Simulation summary

Cr diffusion via vacancies in Al3 Sc1 (space group #221) (Al-site substitutional–vacancy pair, vacancy also on the Al site) was studied in PBEsol on r2SCAN geometries, where its Cr magnetic moment in the lowest-energy configuration equals 2.81 Bohr magnetons.
Chromium on a zirconium site at an I2-type (0001) stacking fault in Zr (space group #194) was studied in DFT (r2SCAN), where its magnetic moment of the chromium atom on the lattice site closest to the fault equals 3.67 Bohr magnetons and its magnetic moment of Cr far from the fault equals 3.66 Bohr magnetons.
Within DFT (r2SCAN), chromium on the tungsten sublattice at the γus configuration for (110) slip by 1/2[11̄1] in W (space group #229) is found to have a magnetic moment of the chromium atom on the lattice site closest to the fault of 1.56 Bohr magnetons.